DFT results

Compound & Functional & Nearest-neighbour distance to Os at the foot of the step [angstrom] & net Bader charge at the bottom of the step [e] & Absolute Hirshfeld spin magnetic moment at the base of the step [μ_B] \\
\hline
a single Ir adatom at an A step (with a square microfacet) of Os(0001) & r2SCAN+rVV10 & 2.54 & -0.33 & 0.00 \\